Simulation summary

Within DFT (r2SCAN), a ScVSi4(110) slab (space group F222) (slab thickness = 8.3 Å) (remark: doubtful: it includes the strain energy of another functional's geometry) is found to have a surface energy σ of 1.83 J/m2.